[harmonic transition-state theory on optB88-vdW//rev-vdW-DF2] the reaction HCOOH* → HCOO* + H* on Ru(0001) precovered with 4.9 C2H5 per nm², 1.02 nm² cell (remark: the same calculation in rev-vdW-DF2 missed its lab check on clean surfaces' barriers; the layer has a lower arrangement that the search missed; the search may have missed a lower arrangement of the layer): log10 k_fwd (s⁻¹) at 200 °C = 11.4, log10 k_fwd (s⁻¹) at 300 °C = 11.7, log10 k_fwd (s⁻¹) at 400 °C = 11.9, base-10 logarithm of the per-site reverse rate constant in s⁻¹ at 300 °C and unit coverages = 0.5
[r2SCAN+rVV10] low-cristobalite SiO2(101) (single-silanol coverage: 4.9 nm⁻²), band of the bend of OH bonded to Si (mixed with the Si-O stretch of OH bonded to Si; the higher in wavenumber of 2 such; one mode per cell) at the reacting site before the step O-HfCl3* + HCOOH → O-HfCl2(O2CH)* + HCl (earlier: HfCl4 binds at O-H and loses Cl as HCl), 1.6 nm² cell (remark: not checked against measurements): surface-normal component of the infrared intensity per cell = 52 km/mol